Computed values

rev-vdW-DF2//r2SCAN+rVV10 run on pristine Co(0001), reaction CoCp2 → Co(C5H5)* + C5H5* (CoCp2 = bis(cyclopentadienyl)cobalt) at a full inhibitor layer of aniline (bound by aniline → C6H6N* + ½ H2; 2.0 per nm²), less one molecule per cell,, 1.47 nm² supercell (remark: not checked against measurements) finished: reaction energy (from the separated reactants to the adsorbed products) = -1.96 eV
DFT-r2SCAN run on a-In–Ga–Zn–O with cation ratio In:Ga:Zn = 2:1:3, O atom (bonded to 2 Ga and 1 Zn; 3.90 Å from the defect) at an O vacancy (charge +2; the missing O was bonded to 1 In, 1 Ga and 2 Zn; nearest metals Zn at 2.1 Å, Zn at 2.2 Å, In at 2.4 Å, Ga at 2.5 Å and In at 3.0 Å) (remark: such values missed their lab check; a learned potential made the glass) finished: quadrupole coupling C_Q of ¹⁷O = 4.31 MHz, field-gradient asymmetry η = 0.54